Calculated properties

Task: estimate the PET-OMat-S (machine-learned potential) result for Ge substituting for Al (4-fold site) in Sr2Ag4ZnAl3 (P-4m2) (1 in 12).
Answer: substitution energy 0.0 eV

Task: estimate the DFT-HSE06 result for In substituting for Ge in Sr2MnGe2OS6 (P-421m) (1 in 8) (remark: not the ground state).
Answer: total spin moment per cell 19 μB and maximum local spin moment 4.437 μB

Q: What does DFT-PBEsol give for neutral Hᵢ in hexagonal Hf2 Sb3 Zr3 (P6₃/mcm, #193) (32 atoms/cell)?
A: The N(E) within ~0.4 eV of E_F is 0.764 states/eV per atom.

Q: What does DFT-r2SCAN give for Sc6CN2 (C2/m)?
A: The formation energy is -1.2 eV per atom.

Q: What does DFT-HSE06 give for Cu(Mn) in cubic F3 Fr1 Mn1 (Pm3̄m, #221) (1 out of 6)?
A: The theoretical largest gap near E_F is 2.325 eV, the theoretical energy gap between occupied and unoccupied states is 2.325 eV, the total spin moment per cell is 4 μB and the maximum local spin moment is 4.524 μB.

Q: What does PBEsol+DMFT give for neutral V(Hf) in tetragonal Hf1 Ni2 Rh1 (P4/mmm, #123) (32 atoms/cell)?
A: The long-time d-shell moment in the paramagnet (maximum over sites) is 0.236 μB and the maximum equal-time d-shell moment is 1.201 μB.

Task: estimate the DFT-r2SCAN result for monoclinic Nb1 O7 Sb1 Sr2 (Cm, #8) (remark: doubtful).
Answer: electron effective mass 3.17 m₀

Task: estimate the DFT-r2SCAN result for the (101̄0) surface of hexagonal Al1 Ta1 Ti1 (P6₃/mmc, #194) (11.8 Å thick).
Answer: N(E) within ~0.2 eV of E_F 0.690 states/eV per atom

Q: What does DFT (LDA) give for Au(V) in L12 VCo₃ (1 out of 8)?
A: The N(E) within ~0.4 eV of E_F is 1.214 states/eV per atom.

Q: What does DFT (LDA) give for tetragonal Bi1 Ga1 Pt2 Zr2 (I4̄2d, #122)?
A: The theoretical minimum direct band gap is 0.948 eV.

Q: What does DFT-PBEsol give for orthorhombic Al2 Ga2 Rh3 Ru1 Ta4 (Imm2, #44) (remark: doubtful: it relaxed to a cell whose proportions differ from the given one's by over 8%)?
A: The V/N is 15 Å³/atom.

Q: What does r²SCAN+rVV10 give for neutral V(Ag) in trigonal Ag3 C6 K2 N6 Na1 (P3̄1m, #162) (36 atoms/cell)?
A: The total spin moment per cell is 1 μB and the maximum local spin moment is 0.192 μB.

Q: What does DFT (LDA) give for the (11-20) surface of CaNbB4 (P6/mmm) (9.3 Å film) (remark: doubtful: it includes the strain energy of another functional's geometry)?
A: The surface formation energy is 3.0 J/m2.

Q: What does DFT-PBEsol give for neutral Laᵢ in hexagonal La1 Sn6 Ta6 (P6/mmm, #191) (26-atom cell, chemical potentials of the pure elements)?
A: The formation energy E_f is 2.7 eV.

Task: estimate the optB88-vdW result for tetragonal Al5 Rh4 Ru1 (P4/mmm, #123) (remark: doubtful: it includes the strain energy of another functional's geometry).
Answer: formation energy -0.9 eV per atom

Q: What does PBEsol+DMFT give for Ni(Si) in X1-Lu₂SiO₅ (1 out of 4)?
A: The long-time d-shell moment in the paramagnet (maximum over sites) is 1.589 μB and the maximum equal-time d-shell moment is 1.877 μB.

Q: What does vdW-DF-cx give for orthorhombic Ba2 Hg1 Sb2 (Cmc2₁, #36) (remark: doubtful: it includes the strain energy of another functional's geometry)?
A: The formation energy is -1.0 eV per atom.

Task: estimate the HISS result for the (010) surface of orthorhombic Ag2 Ca1 F8 Ge1 (Cmmm, #65) (11.4 Å thick) (remark: doubtful: it includes the strain energy of another functional's geometry).
Answer: surface formation energy 0.1 J/m2

Task: estimate the DFT (LDA) result for neutral V(Se) in monoclinic Au1 S2 Sc4 Se1 (P2/m, #10) (32-atom cell, chemical potentials of the pure elements) (remark: doubtful: it includes the strain energy of another functional's geometry).
Answer: formation energy E_f 4.3 eV

Q: What does DFT (LDA) give for the (112̄0) surface of trigonal Ag1 Au2 Sr1 Zn2 (P3̄m1, #164) (8.9 Å thick) (remark: doubtful)?
A: The N(E) within ~0.2 eV of E_F is 0.443 states/eV per atom.

Q: What does DFT-r2SCAN give for neutral V(Cl) (2-fold site) in tetragonal Cl3 K1 Mg1 (P4/mbm, #127) (40-atom cell, chemical potentials of the pure elements)?
A: The formation energy E_f is 4.8 eV.

Q: What does DFT-r2SCAN give for Te(P) (next to 6 Ru and 3 Ti) in trigonal P1 Ru1 Ti1 (P31m, #157) (1 out of 9)?
A: The substitution energy is 2.9 eV.

Q: What does HISS give for neutral V(Cu) in monoclinic Al10 Cu2 Pt3 (C2/m, #12) (45 atoms/cell)?
A: The N(E) within ~0.4 eV of E_F is 0.298 states/eV per atom.

Q: What does DFT (LDA) give for a (101̄0)-oriented film of Bi2 La3 Se1 (approximately 12 Å thick, indexed in the unit cell of the ordered structure)?
A: The work function is 3.4 eV.